Computed values

Compound, System, Method, Remark, Energy change on moving the solute from an interstitial site in bulk Cu to the segregation site [eV]
oxygen at the Σ13 (320)[001] symmetric tilt boundary of face-centered cubic Cu, "replacing Cu at the most compressed boundary site, coverage of one solute atom per 0.69 nm²", r²SCAN, this method missed its lab check, -1.02